{"formula": "monoclinic ordered Hf0.5Ti0.5O2", "sg": "Cm", "case": "+1% biaxial strain in the (010) plane", "xc": "PW91", "remark": "doubtful", "mean electron mass [electron masses]": 5.55}